Calculations on trigonal YMgInGe2 (P3m1, #156) with r²SCAN yield a real permittivity ε′ at 633 nm of 10 and an imaginary permittivity ε″ at 633 nm of 22.
With r²SCAN, we obtain for orthorhombic BaNi2As4 (Fddd, #70) a real permittivity ε′ at 633 nm of 2.4 and an imaginary permittivity ε″ at 633 nm of 15.
With r2SCAN+rVV10, we obtain for orthorhombic MgInBi (Pnma, #62) a real permittivity ε′ at 633 nm of -4.7 and an imaginary permittivity ε″ at 633 nm of 27.
Calculations on rhombohedral RhS2Br12 (R-3m, #166) with r2SCAN+rVV10 yield a real permittivity ε′ at 633 nm of 9.4 and an imaginary permittivity ε″ at 633 nm of 1.5.
Calculations on orthorhombic BaSr3Pd (Cmmm, #65) with r2SCAN+rVV10 yield a real permittivity ε′ at 633 nm of -7.4 and an imaginary permittivity ε″ at 633 nm of 8.4.
With r²SCAN, we obtain for YNi4Ga (Cmmm) a real permittivity ε′ at 633 nm of -7.1 and an imaginary permittivity ε″ at 633 nm of 20.
Calculations on Ti2VFe (P4/mmm) with r²SCAN yield a real permittivity ε′ at 633 nm of 5.2 and an imaginary permittivity ε″ at 633 nm of 27.
Calculations on Pd2HfSb (P63/mmc) with r²SCAN yield a real permittivity ε′ at 633 nm of 9.1 and an imaginary permittivity ε″ at 633 nm of 18.